First-principles data

α-cristobalite SiO<sub>2</sub>(101) slab with single (Q3) silanols at a coverage of 4.9 nm⁻², O atom (in a molecule with no bond to the surface; bonded to C; accepting 2 H bonds from O) of intact adsorbed EtCOOH, θ = 0.61 nm⁻² / r2SCAN ΔSCF on r2SCAN+rVV10 geometries (remark: its lab check passed, but had no case like this) / core-level O 1s binding energy (from the vacuum level of the adsorbate-free surface, calibrated to one measured line) 537.99 eV / core-level O 1s binding-energy shift (relative to the substrate's own line) 0.02 eV / initial-state part of the O 1s shift (relative to the substrate's own line) -0.01 eV / final-state (screening) part of the O 1s shift (relative to the substrate's own line) 0.03 eV
Ta((CH3)3CN)(N(CH3)2)3 adsorbed on N-terminated ε-TaN(10-11) / rev-vdW-DF2 (remark: some starts fell apart, so it may be short-lived) / zero-point energy change on adsorption 0.14 eV / net Bader charge on the adsorbate -0.34 e / work function change on adsorption (one adsorbate per 1.96 nm²) -0.60 eV / highest harmonic wavenumber of the adsorbate 3081 cm-1
amorphous InGaZnO4 (cooled at 3 K/ps), O atom (bonded to 1 In and 2 Zn; 3.37 Å from the defect) at interstitial H (charge -1; as a hydroxyl; nearest metals Ga at 2.4 Å, Zn at 2.5 Å, Zn at 2.9 Å, Zn at 2.9 Å and Ga at 3.1 Å) / LAK on r2SCAN geometries (remark: such values missed their lab check; a learned potential made the glass; metals trap two of the electrons, and in HSE06 such forms are almost never as stable as charge +1; the sign means little, as η is near 1) / quadrupole coupling C_Q of ¹⁷O 3.66 MHz
removal of one hydrogen atom from an isolated SnHCl<sub>2</sub> molecule to leave SnCl<sub>2</sub> / r2SCAN-D4//ωB97X-D3(BJ) (remark: not checked against measurements) / bond dissociation energy at 0 K 1.13 eV
Pd adatom on a free-standing 1T-TiS<sub>2</sub> monolayer with a nearest-neighbour S divacancy across the layer, one vacancy in the top and one in the bottom face / rev-vdW-DF2 on r2SCAN+rVV10 geometries (remark: not checked against measurements; the empty opening is metastable; assumes that the spin changes freely) / barrier to pass through the sheet from its deepest site 0.55 eV
bare amorphous HfO<sub>2</sub> substrate, tetrakis(dimethylamido)hafnium adsorbed, A = 1.19 nm² per cell / r2SCAN+rVV10 (remark: one patch of a glass that a learned potential made; the adsorbed molecule has a nearly broken bond) / shortest distance from the molecule's Hf to the surface's O 1.99 Å / shortest distance from the molecule's N to the surface's Hf 2.22 Å / elongation of the molecule's most stretched Hf-N bond on adsorption 22 % / net Bader charge of the adsorbed molecule 0.11 e
the aqueous cleavage of the Zr-N bond of ZrF3-NHZr(OH)3 (a cluster model of the oxidised surface of a nitride of Zr) by HF with H3O⁺, 3 further explicit waters, etchant at 1 mol/L, its parts already together, a path on which the metal first binds the new group / ωB97M-V/C-PCM//B3LYP-D4 (remark: this method missed its lab check; the metal has fewer neighbors than in many solids, so may react far more easily than its film; the metal may hold too few waters; ωB97M-V's barriers on metals are below measured ones; forms with a further bridge, which can be much lower, were left out) / Gibbs energy barrier at 25 °C (largest rise from the reactants or any minimum reached first) 66.3 kJ/mol / log10 of the Eyring rate per bond in s⁻¹ (25 °C, 1 mol/L of preassociated etchant) 1.2
loss of one H atom from adsorbed H<sub>2</sub>O to the surface, forming OH* and H*, on Si-terminated Mo<sub>3</sub>Si(110) / harmonic transition-state theory on RPBE//rev-vdW-DF2 / log10 of the forward rate constant in s⁻¹ (200 °C) 4.3 / log10 of the forward rate constant in s⁻¹ (300 °C) 5.7 / log10 of the forward rate constant in s⁻¹ (400 °C) 6.7 / log10 of the backward rate constant in s⁻¹ (300 °C, per site at unit coverages) 2.6 / log10 of the reaction probability per collision from the gas (300 °C) -8.6
Co at the Σ5 (310)[001] symmetric tilt grain boundary in fcc Cu, one solute atom per 0.81 nm² / r2SCAN (remark: not checked against measurements) / free-surface segregation energy from a substitutional site in bulk Cu (negative if bound) (solute left where the cleavage finds it) 0.14 eV
amorphous Al2O3 with 7.2 OH per nm², H2 adsorbed on a full inhibitor layer of CF3COOH (bound by CF3COOH + OH* → C2O2F3* + H2O; 3.6 per nm²), 1.11 nm² cell / rev-vdW-DF2//r2SCAN+rVV10 (remark: r2SCAN+rVV10 missed its lab check on layers' densities and losses; one patch of a glass that a learned potential made; the slab has a lower form) / molecular adsorption energy (negative if bound) -0.12 eV
electron-induced dipolar dissociation of gaseous GeFI into I⁻ and GeF⁺ / B2GP-PLYP-D3(BJ)//ωB97X-D3(BJ) (remark: not checked against measurements) / thermochemical threshold energy at 0 K 7.46 eV
one Al atom on free-standing monolayer 1H-MoTe2 with O in place of one Te of the upper face / r2SCAN+rVV10 (remark: this method missed its lab check) / binding energy (at its deepest site, against the free atom, positive if bound) 2.71 eV / energy relative to the free atom (at the transition state for passing through) -0.31 eV / energy relative to bulk Al (at its deepest site) 1.02 eV / energy relative to bulk Al (at the transition state for passing through) 3.42 eV / energy relative to an adatom on the pristine sheet (at its deepest site) -1.25 eV / energy relative to an adatom on the pristine sheet (at the transition state for passing through) 1.15 eV
gas-phase allyl/hydride exchange Ni(C3H5)Cp + AlH<sub>3</sub> → Ni(H)Cp + AlH<sub>2</sub>(CH<sub>2</sub>CHCH<sub>2</sub>) / ωB97X-D3(BJ) / Ni-C distance (reacting bond in the first reactant) 1.94 Å / Ni-C Mayer bond order (reacting bond in the first reactant) 1.96 / Hirshfeld charge on the Ni in the first reactant 0.10 e / Al-H distance (reacting bond in the second reactant) 1.59 Å / Al-H Mayer bond order (reacting bond in the second reactant) 0.95 / Hirshfeld charge on the Al in the second reactant 0.49 e
single W atom on free-standing monolayer 1H-WS<sub>2</sub> with one S of the top layer substituted by O, adsorbed from above / r2SCAN+rVV10 (remark: this method missed its lab check) / height above the sheet's mid-plane 2.07 Å
reaction Zn(iPr-amd)(C2H5)* → Zn(C2H5)* + iPr-amd* on Co(0001), iPr-amd: N,N'-diisopropylacetamidinate / harmonic transition-state theory on rev-vdW-DF2 (remark: this method missed its lab check on barriers) / log10 of the forward rate constant in s⁻¹ (200 °C) 11.2 / log10 of the forward rate constant in s⁻¹ (300 °C) 11.3 / log10 of the forward rate constant in s⁻¹ (400 °C) 11.4 / log10 of the backward rate constant in s⁻¹ (300 °C, per site at unit coverages) 7.1 / log10 of the reaction probability per collision from the gas (300 °C) 0.0
ZrO2 (Pca21), interstitial Au / HSE06 (remark: a lower state may be missing; spin-orbit coupling matters here, and is left out; the carriers may be the host's own; less sure for a partly filled d or f shell; the host's gap may be too narrow; this method missed its lab check) / transition level above valence band (+3/+1) 1.84 eV / transition level below conduction band (+3/+1) 3.69 eV
decomposition of adsorbed MoO<sub>2</sub>Cl<sub>2</sub> to adsorbed MoOCl<sub>2</sub> and adsorbed O on silicon-terminated tetragonal MoSi<sub>2</sub>(112) with 7.3 preadsorbed oxygen atoms per square nanometer, in-plane cell area 1.24 nm² / RPBE//rev-vdW-DF2 (remark: the layer has a lower arrangement that the search missed; the surface itself rearranges; may include a further rebuilding of the surface; only an estimate, as no saddle converged; the clean surface's value is doubtful) / energy of the transition state less that on the clean surface, both relative to the gas -0.35 eV
amorphous multicomponent oxide with In, Ga and Zn cations in a mole ratio of 3:1:2, H atom (of a hydroxyl; nearest O at 1.024 and 1.54 Å; its O has Zn at 1.97 Å (which has 3 O), In at 2.15 Å (6 O), In at 2.35 Å (5 O)) at an O vacancy holding two H (charge +2; as one H on metal and a hydroxyl; the missing O was bonded to 1 In, 1 Ga and 2 Zn; nearest metals Zn at 1.7 Å, Ga at 2.0 Å, Zn at 2.1 Å, In at 3.0 Å and Ga at 3.4 Å) / r2SCAN (remark: such values missed their lab check, which had only other elements; a learned potential made the glass; includes a lasting rearrangement of the glass) / quadrupole coupling C_Q of ²H 0.140 MHz / field-gradient asymmetry η 0.06
surface reaction cyclo[C(CH<sub>2</sub>CH<sub>3</sub>)(SiI<sub>3</sub>)CHCHCHCH](ads) → EtCp(ads) + SiI<sub>3</sub>(ads) on CoSi<sub>2</sub>(111) with Si termination / RPBE//rev-vdW-DF2 (remark: not checked against measurements) / reaction energy (each species adsorbed separately) -0.63 eV
bare Ru(0001), tricarbonyl(trimethylenemethane)ruthenium adsorbed on a full inhibitor layer of benzotriazole (bound by benzotriazole → C6H5N3*; 1.9 per nm²), 1.57 nm² cell / rev-vdW-DF2//r2SCAN+rVV10 (remark: not checked against measurements) / molecular adsorption energy (negative if bound) -0.66 eV
gas-phase electron-impact dissociative ionization SnFBr + e⁻ → Br⁺ + SnF + 2e⁻ / B2GP-PLYP-D3(BJ)//ωB97X-D3(BJ) (remark: not checked against measurements) / thermochemical threshold energy at 0 K 15.16 eV
gaseous SbClBr⁻, triplet, anion of: bromochloroantimony / ωB97X-D3(BJ) (remark: a ground state's spin is unsure) / Sb-Cl distance 2.589 Å / Sb-Br distance 2.773 Å / Br-Sb-Cl angle 180 degrees
adsorbed Al(N(CH<sub>3</sub>)<sub>2</sub>)2F on the Al–Ir-terminated (110) surface of IrAl / r2SCAN+rVV10//rev-vdW-DF2 (remark: the same calculation in rev-vdW-DF2 missed its lab check) / adsorption energy (negative if bound) -3.22 eV / formation energy (against Al(s), CH4(g), NH3(g), HF(g) and H2(g)) -0.77 eV
PTa (I4<sub>1</sub>md), shear displacement by [100] across the (010) plane, interlayer distance across the slip plane: 1.66 Å / RPBE on r2SCAN geometries (remark: not checked against measurements) / unstable stacking fault energy (also relaxed sideways) 2290 mJ/m²
amorphous multicomponent oxide with In, Ga and Zn cations in a mole ratio of 1:3:2, In atom (bonded to 5 O at 2.09 to 2.30 Å), no defects, quench #3 / r2SCAN (remark: such values missed their lab check, which had only other elements; a learned potential made the glass; the sign means little, as η is near 1) / quadrupole coupling C_Q of ¹¹⁵In 183 MHz / field-gradient asymmetry η 0.91
tungstenite (S<sub>2</sub>W) (P6<sub>3</sub>/mmc), substitutional Au impurity at the W site / r2SCAN+rVV10 with HSE06 band edges (remark: spin-orbit coupling matters here, and is left out; less sure for a partly filled d or f shell) / transition level above valence band (+1/0) 0.14 eV / transition level below conduction band (+1/0) 1.44 eV / transition level above valence band (0/-1) 0.61 eV / transition level below conduction band (0/-1) 0.97 eV
Si–Ge bond oxidation by H<sub>2</sub>O<sub>2</sub> in aqueous solution for the Si(OSiH<sub>3</sub>)(GeH<sub>3</sub>)<sub>2</sub>-GeH<sub>3</sub> cluster model of SiGe beneath its native oxide, stepwise oxidative pathway, 1 M etchant, 3 added explicit waters / PBE0-D3(BJ)/SMD//B3LYP-D4 (remark: this method missed its lab check; the change with temperature is unreliable; ωB97M-V's barriers for Ge and SiGe are far above those from measured etch rates) / log10 of the Eyring rate per bond in s⁻¹ (80 °C, 1 mol/L of etchant) -1.9
CF<sub>3</sub>⁻ + NF<sub>2</sub> channel of dissociative attachment to CF<sub>3</sub>NF<sub>2</sub> in the gas phase, parent molecule: pentafluoromethylamine / r2SCAN-D4//ωB97X-D3(BJ) (remark: not checked against measurements) / thermochemical threshold energy at 0 K 0.85 eV
amorphous In-Ga-Zn oxide (In:Ga:Zn = 4:1:1), Ga atom (bonded to 5 O at 1.93 to 2.00 Å), defect-free, quenched sample 1 / LAK on r2SCAN geometries (remark: such values missed their lab check; a learned potential made the glass) / quadrupole coupling C_Q of ⁷¹Ga 26.6 MHz
AlPd (P2<sub>1</sub>3), (210) surface, outer planes as cut: AlPd/AlPd/Pd/Al at depths of 0.0/1.5/1.7/1.8 Å / RPBE//rev-vdW-DF2 (remark: not checked against measurements) / work function 4.1 eV
O3≡Ge• dangling bond near the GeO<sub>2</sub>/Ge(001) interface, 3.7 Å into the amorphous GeO2 from interface 2, total charge 0, reaction: Ge-H + H′2 → Ge-H′ + HH′ / r2SCAN + transition-state theory with a kT/h prefactor (remark: one path at one site in one model; the products have a lower arrangement; not checked against measurements) / log10 of the zero-point-corrected reverse rate per second (at 125 °C) -22.9 / log10 of the zero-point-corrected reverse rate per second (at 400 °C) -8.0
gaseous (SiMe2OMe)2O, name: 1,3-dimethoxytetramethyldisiloxane / r2SCAN-D4//ωB97X-D3(BJ) (remark: not checked against measurements; the ion is at best metastable) / adiabatic electron affinity (the anion is in loosely held pieces) -0.18 eV / anion vertical detachment energy (the anion is in loosely held pieces) 3.74 eV